ωB97M-V/SMD//B3LYP-D4 predicts that the breaking of the Ga-P bond in a cluster model of GaP, Ga(OH)₂(H₂O)-PH₂, on reaction with H₃PO₄ in the aqueous phase (3 additional explicit waters, etchant concentration 1 mol/L, via initial coordination of the entering group to the metal) (remark: this method missed its lab check; in ωB97M-V/SMD it lies below a neighboring minimum, so is no barrier from that side; includes the metal's uptake of water; the metal may hold too few waters) has a free energy at 25 °C of the third activated complex (cleavage of the Ga-P bond) with the separated reactants taken as zero of -26.6 kJ/mol.
PBE0-D3(BJ)/SMD//B3LYP-D4 predicts that the breaking of the Si-O bond in a cluster model of SiO₂, SiF₃-OSi(OH)₂F, on reaction with HF in the aqueous phase (plus 3 explicit H2O, etchant conc. 1 M, proceeding associatively) (remark: this method missed its lab check; in ωB97M-V/SMD it lies below a neighboring minimum, so is no barrier from that side) has a G_rel of the 3rd TS (H transfer, T = 25 °C, zero at separated reactants) of 10.2 kJ/mol.
LC-ωPBE-D3(BJ)/SMD//B3LYP-D4 predicts that aqueous-phase Si–O bond scission by H₃PO₄ + H₃O⁺ in the SiO₂ model cluster SiF₃-OSiH₃ (3 additional explicit water molecules, 1 M preassociated etchant, associative pathway) (remark: this method missed its lab check; no saddle was found, so a constrained structure stands in for it) has a free energy at 25 °C of the third activated complex (cleavage of the Si-O bond) with the separated reactants taken as zero of 47.6 kJ/mol.
LC-ωPBE-D3(BJ)/SMD//B3LYP-D4 predicts that the aqueous cleavage of the Si-Si bond of SiH2(SiH3)-SiH3 (a cluster model of silicon) by OH⁻ (3 further explicit waters, etchant at 1 mol/L, associative path) (remark: this method missed its lab check; in ωB97M-V/SMD it lies below a neighboring minimum, so is no barrier from that side) has a G_rel of the 3rd TS (H transfer, T = 25 °C, zero at separated reactants) of 53.8 kJ/mol.
ωB97M-V/C-PCM//B3LYP-D4 predicts that the aqueous W–O cleavage reaction between NH₂OH (reacting at its O site) and WO₂(OH)-OWO₂OH (a molecular model of WO₃) (3 additional explicit waters, etchant concentration 1 mol/L, via initial coordination of the entering group to the metal) (remark: this method missed its lab check; no saddle was found, so a constrained structure stands in for it; in ωB97M-V/SMD it lies below a neighboring minimum, so is no barrier from that side; includes the metal's uptake of water; the metal may hold too few waters; forms with a further bridge, which can be much lower, were left out) has a free energy at 25 °C of the third activated complex (cleavage of the W-O bond) with the separated reactants taken as zero of -8.8 kJ/mol.
ωB97M-V/C-PCM//B3LYP-D4 gives the aqueous cleavage of the Si-N bond of Si(NH2)3-NHSiH3 (a cluster model of silicon nitride) by water (helped by NH4⁺) (plus 3 explicit H2O, etchant conc. 1 M, proceeding associatively) (remark: this method missed its lab check; in ωB97M-V/SMD it lies below a neighboring minimum, so is no barrier from that side) a G_rel of the 3rd TS (H transfer, T = 25 °C, zero at separated reactants) of -7.2 kJ/mol.
ωB97M-V/C-PCM//B3LYP-D4 predicts that the aqueous cleavage of the Si-H bond of SiH(GeH3)2-H (a cluster model of SiGe) by OH⁻ (3 further explicit waters, etchant at 1 mol/L, associative path) (remark: this method missed its lab check; in ωB97M-V/SMD it lies below a neighboring minimum, so is no barrier from that side) has a G_rel of the 3rd TS (H transfer, T = 25 °C, zero at separated reactants) of 57.3 kJ/mol.
PBE0-D3(BJ)/SMD//B3LYP-D4 predicts that the aqueous cleavage of the Zn-O bond of Zn(OH)(H2O)2-OSn(OH)3 (a cluster model of an oxide of In, Ga, Zn or Sn, such as IGZO or ITO) by HF with H3O⁺ (3 additional explicit water molecules, 1 M preassociated etchant, incoming ligand binds to the metal first) (remark: this method missed its lab check; no saddle was found, so a constrained structure stands in for it; includes the metal's uptake of water; the metal may hold too few waters; forms with a further bridge, which can be much lower, were left out) has a free energy at 25 °C of the third activated complex (cleavage of the Zn-O bond) with the separated reactants taken as zero of -107.7 kJ/mol.
LC-ωPBE-D3(BJ)/SMD//B3LYP-D4 predicts that neutral aqueous hydrolysis of GeCl₂(OH)–OGeH₃ (a cluster mimicking GeO₂) at the Ge–O bond (neat H₂O, associative path, 3 added explicit H₂O) (remark: this method missed its lab check; in ωB97M-V/SMD it lies below a neighboring minimum, so is no barrier from that side) has a G_rel of the 3rd TS (H transfer, T = 25 °C, zero at separated reactants) of 25.4 kJ/mol.
r²SCAN-D4/SMD//B3LYP-D4 predicts that the Si-N cleavage reaction in silicon nitride wet etching by aqueous OH⁻ (model cluster Si(NHSiH₃)(NH₂)₂-NHSiH₃) (plus 3 explicit H2O, etchant conc. 1 M, proceeding associatively) (remark: this method missed its lab check; in ωB97M-V/SMD it lies below a neighboring minimum, so is no barrier from that side) has a free energy at 25 °C of the third activated complex (cleavage of the Si-N bond) with the separated reactants taken as zero of 47.9 kJ/mol.
r²SCAN-D4/SMD//B3LYP-D4 gives HF-mediated Si–N bond breaking with H₃O⁺ participation in the Si(NH₂)(OH)₂-NHSiH₃ cluster model of SiN_x in aqueous media (3 additional explicit water molecules, 1 M preassociated etchant, associative pathway) (remark: this method missed its lab check; no saddle was found, so a constrained structure stands in for it) a free energy at 25 °C of the third activated complex (cleavage of the Si-N bond) with the separated reactants taken as zero of -55.3 kJ/mol.
ωB97M-V/C-PCM//B3LYP-D4 predicts that the aqueous cleavage of the Sb-O bond of Sb(OH)2-OSb(OH)2 (a cluster model of the native oxide of a III-V compound of Sb) by HCl (3 additional explicit water molecules, 1 M preassociated etchant, associative pathway) (remark: this method missed its lab check; no saddle was found, so a constrained structure stands in for it) has a free energy at 25 °C of the third activated complex (cleavage of the Sb-O bond) with the separated reactants taken as zero of 0.2 kJ/mol.
r²SCAN-D4/SMD//B3LYP-D4 gives aqueous Si–N cleavage of the Si(NH₂)₃-NH₂ cluster model of SiN_x with water as the reactant and H₃PO₄ as the promoter (plus 3 explicit H2O, etchant conc. 1 M, proceeding associatively) (remark: this method missed its lab check; in ωB97M-V/SMD it lies below a neighboring minimum, so is no barrier from that side) a Gibbs energy ΔG of transition state 3 (involving 2 hydrogen transfers) at 25 °C referenced to the reactants at infinite separation of -36.4 kJ/mol.
LC-ωPBE-D3(BJ)/SMD//B3LYP-D4 gives HF-mediated Si–N bond breaking with H₃O⁺ participation in the Si(OH)F₂-NHSiH₃ cluster model of SiN_x in aqueous media (3 additional explicit water molecules, 1 M preassociated etchant, associative pathway) (remark: this method missed its lab check; no saddle was found, so a constrained structure stands in for it) a free energy at 25 °C of the third activated complex (cleavage of the Si-N bond) with the separated reactants taken as zero of 2.9 kJ/mol.
LC-ωPBE-D3(BJ)/SMD//B3LYP-D4 gives the aqueous cleavage of the Si-Si bond of SiH(OSiH3)2-SiH3 (a cluster model of silicon's native oxide) by HF (plus 3 explicit H2O, etchant conc. 1 M, proceeding associatively) (remark: this method missed its lab check; in ωB97M-V/SMD it lies below a neighboring minimum, so is no barrier from that side) a Gibbs energy ΔG of transition state 3 (involving 2 hydrogen transfers) at 25 °C referenced to the reactants at infinite separation of 77.5 kJ/mol.
LC-ωPBE-D3(BJ)/SMD//B3LYP-D4 predicts that the reaction of Si(NHSiH₃)(NH₂)₂-NHSiH₃ (SiN cluster model) with liquid water to break the Si-N bond (neat H₂O, associative path, 3 added explicit H₂O) (remark: this method missed its lab check; in ωB97M-V/SMD it lies below a neighboring minimum, so is no barrier from that side) has a G_rel of the 3rd TS (H transfer, T = 25 °C, zero at separated reactants) of 25.9 kJ/mol and a ΔG_TS4 relative to the sum of the isolated reactants (Si-N scission, T = 25 °C) of 10.9 kJ/mol.
ωB97M-V/SMD//B3LYP-D4 predicts that the aqueous oxidation of the Ge-Ge bond of GeH(GeH3)(OH)-GeH3 (a cluster model of germanium) by peracetic acid (3 further explicit waters, etchant at 1 mol/L, multistep oxidation) (remark: this method missed its lab check; probably too high, as this functional overestimates saddles with a long O-O bond) has a Gibbs energy of the third transition state relative to the separated reactants (Ge-O forms, Ge-Ge breaks and O-O breaks, 25 °C) of 106.2 kJ/mol.
r²SCAN-D4/SMD//B3LYP-D4 predicts that the aqueous cleavage of the Si-O bond of Si(OH)3-OAs(OH)2 (a cluster model of arsenic-doped oxide) by HF with H3O⁺ (3 further explicit waters, etchant at 1 mol/L, its parts already together, associative path) (remark: this method missed its lab check; in ωB97M-V/SMD it lies below a neighboring minimum, so is no barrier from that side) has a G_rel of the 3rd TS (H transfer, T = 25 °C, zero at separated reactants) of 26.6 kJ/mol.
LC-ωPBE-D3(BJ)/SMD//B3LYP-D4 predicts that aqueous-phase scission of the silicon–germanium bond in Si(OH)₃-GeH₃ (a molecular model for SiGe) by the HF₂⁻ ion (plus 3 explicit H2O, etchant conc. 1 M, proceeding associatively) (remark: this method missed its lab check; in ωB97M-V/SMD it lies below a neighboring minimum, so is no barrier from that side) has a G_rel of the 3rd TS (H transfer, T = 25 °C, zero at separated reactants) of 33.6 kJ/mol.
r²SCAN-D4/SMD//B3LYP-D4 gives the aqueous cleavage of the Si-O bond of Si(OH)F2-OSi(OH)3 (a cluster model of SiO2) by HF2⁻ with NH4⁺ (3 further explicit waters, etchant at 1 mol/L, its parts already together, associative path) (remark: this method missed its lab check; in ωB97M-V/SMD it lies below a neighboring minimum, so is no barrier from that side) a G_rel of the 3rd TS (H transfer, T = 25 °C, zero at separated reactants) of -14.9 kJ/mol.
LC-ωPBE-D3(BJ)/SMD//B3LYP-D4 gives aqueous-phase scission of the silicon–germanium bond in Si(SiH₃)₂(OH)-GeH₃ (a molecular model for SiGe) by the HF₂⁻ ion (plus 3 explicit H2O, etchant conc. 1 M, proceeding associatively) (remark: this method missed its lab check; in ωB97M-V/SMD it lies below a neighboring minimum, so is no barrier from that side) a G_rel of the 3rd TS (H transfer, T = 25 °C, zero at separated reactants) of 54.4 kJ/mol.
LC-ωPBE-D3(BJ)/SMD//B3LYP-D4 gives the aqueous cleavage of the Y-O bond of YF2(H2O)-OY(OH)2(H2O) (a cluster model of Y2O3) by HF2⁻ (3 further explicit waters, etchant at 1 mol/L, a path on which the metal first binds the new group) (remark: this method missed its lab check; in ωB97M-V/SMD it lies below a neighboring minimum, so is no barrier from that side; includes the metal's uptake of water; the metal may hold too few waters; forms with a further bridge, which can be much lower, were left out) a free energy at 25 °C of the third activated complex (cleavage of the Y-O bond) with the separated reactants taken as zero of -92.6 kJ/mol.
LC-ωPBE-D3(BJ)/SMD//B3LYP-D4 predicts that the splitting by HF₂⁻ dissolved in water of the Si-Si bond between adjacent SiH₂ units of the ring SiH₂(SiH₂)₃ (a cluster standing in for amorphous silicon) (plus 3 explicit H2O, etchant conc. 1 M, proceeding associatively) (remark: this method missed its lab check; no saddle was found, so a constrained structure stands in for it) has a relative Gibbs energy of transition state 3 (Si-F formation and 2 H transfers, separated reactants = 0, 25 °C) of 60.1 kJ/mol.
r²SCAN-D4/SMD//B3LYP-D4 gives H₃O⁺-mediated Si–O bond hydrolysis in SiF₃–OSi(OH)₂F (SiO₂ cluster model) in aqueous solution (plus 3 explicit H2O, etchant conc. 1 M, proceeding associatively) (remark: this method missed its lab check; in ωB97M-V/SMD it lies below a neighboring minimum, so is no barrier from that side; probably too high, as the hydronium must stay beside the bond) a G_rel of the 3rd TS (H transfer, T = 25 °C, zero at separated reactants) of 54.0 kJ/mol.
ωB97M-V/SMD//B3LYP-D4 predicts that the aqueous cleavage of the Si-N bond of Si(SiH3)(NH2)2-NHSiH3 (a cluster model of silicon-rich nitride) by F⁻ (plus 3 explicit H2O, etchant conc. 1 M, proceeding associatively) (remark: this method missed its lab check; the vibrations don't confirm a saddle) has a free energy at 25 °C of the third activated complex (cleavage of the Si-N bond) with the separated reactants taken as zero of 76.7 kJ/mol.
LC-ωPBE-D3(BJ)/SMD//B3LYP-D4 predicts that the aqueous cleavage of the Si-O bond of Si(OH)3-OH by HF with HCl (3 additional explicit water molecules, 1 M preassociated etchant, associative pathway) (remark: this method missed its lab check) has a free energy at 25 °C of the third activated complex (cleavage of the Si-O bond) with the separated reactants taken as zero of 22.5 kJ/mol and a ΔG of the product complex vs. separated reactants (25 °C) of -8.2 kJ/mol.
LC-ωPBE-D3(BJ)/SMD//B3LYP-D4 gives the aqueous cleavage of the Si-Ge bond of Si(OSiH3)2(GeH3)-GeH3 (a cluster model of SiGe under its native oxide) by HF (plus 3 explicit H2O, etchant conc. 1 M, proceeding associatively) (remark: this method missed its lab check; in ωB97M-V/SMD it lies below a neighboring minimum, so is no barrier from that side) a G_rel of the 3rd TS (H transfer, T = 25 °C, zero at separated reactants) of 42.9 kJ/mol.
DLPNO-CCSD(T)/CBS//B3LYP-D4 plus ωB97M-V/SMD solvation gives Si–O bond scission by HF(aq) in the SiF₃-OB(OH)₂ cluster model of borosilicate glass (plus 3 explicit H2O, etchant conc. 1 M, proceeding associatively) (remark: this method missed its lab check; in ωB97M-V/SMD it lies below a neighboring minimum, so is no barrier from that side) a G_rel of the 3rd TS (H transfer, T = 25 °C, zero at separated reactants) of 11.6 kJ/mol.
LC-ωPBE-D3(BJ)/SMD//B3LYP-D4 predicts that acidic Si–O hydrolysis by H₃O⁺(aq) in borosilicate glass modeled as the SiF₃–OB(OH)₂ cluster (plus 3 explicit H2O, etchant conc. 1 M, proceeding associatively) (remark: this method missed its lab check; in ωB97M-V/SMD it lies below a neighboring minimum, so is no barrier from that side; probably too high, as the hydronium must stay beside the bond) has a G_rel of the 3rd TS (H transfer, T = 25 °C, zero at separated reactants) of 49.2 kJ/mol.
LC-ωPBE-D3(BJ)/SMD//B3LYP-D4 gives the aqueous oxidation of the Ge-Si bond of GeH(OH)2-SiH3 (a cluster model of SiGe) by H2O2 (3 further explicit waters, etchant at 1 mol/L, multistep oxidation) (remark: this method missed its lab check; no saddle was found, so a constrained structure stands in for it) a G(TS3, Si-O forming) − G(separated reactants) at 25 °C of 71.1 kJ/mol.
ωB97M-V/C-PCM//B3LYP-D4 predicts that the breaking of the In-As bond in a cluster model of InAs, InCl₂(H₂O)-AsH₂, on reaction with HF in the aqueous phase (3 additional explicit waters, etchant concentration 1 mol/L, via initial coordination of the entering group to the metal) (remark: this method missed its lab check; the vibrations don't confirm a saddle; includes the metal's uptake of water; the metal may hold too few waters) has a free energy at 25 °C of the third activated complex (cleavage of the In-As bond) with the separated reactants taken as zero of 38.0 kJ/mol.
ωB97M-V/C-PCM//B3LYP-D4 gives aqueous-phase scission of the silicon–oxygen bond in SiF₃-OSiH₃ (a molecular model for SiO₂) by the H₂F₃⁻ ion (plus 3 explicit H2O, etchant conc. 1 M, proceeding associatively) (remark: this method missed its lab check; in ωB97M-V/SMD it lies below a neighboring minimum, so is no barrier from that side) a G_rel of the 3rd TS (H transfer, T = 25 °C, zero at separated reactants) of -26.9 kJ/mol.